Calculations on trigonal Hg₄Zn₂Se₅Te (No. 156) (+2% biaxial strain in the (10-10) plane) with PET-MAD-S 1.6 (machine-learned potential) yield a volume of 28.8 Å³ per atom.
Calculations on CdAlSiN3 (P21) (-1.5% biaxial strain in the (100) plane) with SevenNet-0 (machine-learned potential) yield a volume of 11.4 Å³ per atom.
Calculations on tetragonal ZnCuIr₂ (No. 99) (+1.5% uniaxial strain along [100]) with MACE-MPA-0 (machine-learned potential) yield a volume of 13.7 Å³ per atom.
Calculations on trigonal Ga₂Mg₂S₂Se₃ (No. 164) with PET-OMat-S+D3(BJ) (machine-learned potential) yield a volume of 22.0 Å³ per atom.
Calculations on trigonal SnSiGe₂ (No. 156) with DFT (LDA) yield a volume of 23.8 Å³ per atom.
With DFT-r2SCAN, we obtain for orthorhombic In₄NiCoCa₂ (No. 38) (remark: doubtful: a missing or small moment may come from starting with too little spin, or none) a volume of 21.3 Å³ per atom.
With GFN1-xTB (tight binding), we obtain for tetragonal B₂NP (No. 122) a volume of 8.7 Å³ per atom.
With DFT (LDA), we obtain for trigonal Cd₂MgS₃ (No. 164) a volume of 18.5 Å³ per atom.
With vdW-DF3-opt2, we obtain for wurtzite SiGe (P63mc) a volume of 21.4 Å³ per atom.
Calculations on orthorhombic MoTiSi (No. 46) with DFT (LDA) yield a volume of 14.3 Å³ per atom.
Calculations on tetragonal AlZr₄Mg₃ (No. 123) with DFT-PBEsol yield a volume of 20.6 Å³ per atom.
Calculations on tetragonal Hf₂Ge₂SeS (No. 99) with DFT-HSE06 yield a volume of 18.0 Å³ per atom.